When hardystonite (Ca2ZnSi2O7) is calculated with PBE+D3 (remark: of the electrons alone, at long wavelengths), the refractive index n is 1.75 and the birefringence is 0.0103. As measured, it has a refractive index of 1.6735 (at 589 nm, middle principal value).

When ferroelectric LiNbO3 [R3c] is calculated with vdW-DF-cx, the rigidity modulus μ of the isotropic aggregate is 66.7 GPa, the isotropic Young's modulus is 168 GPa, the polycrystalline Poisson's ratio ν is 0.257, the C11 is 202 GPa, the C12 is 61.0 GPa and the C13 is 70.2 GPa. Experiment gives it a shear modulus of 66.86 GPa (trigonal, single crystal, 298 K, Hill average of single-crystal constants, adiabatic, ultrasonic pulse), a Young's modulus of 170 GPa, a Poisson's ratio of 0.25, a C11 of 203 GPa (single crystal), a C12 of 53 GPa (single crystal, constant field) and a C13 of 75 GPa (single crystal).

We ran PBE+D3 on CaB6 [Pm-3m] and found that its formation energy per atom is -0.42 eV/atom. In the lab, it shows a formation enthalpy of -28.6 kcal/mol, or -0.177 eV/atom (298 K).

When MnAl2O4 spinel is calculated with HSEsol (remark: in its own antiferromagnetic order), the magnetic moment per atom is 0.00 μB/atom.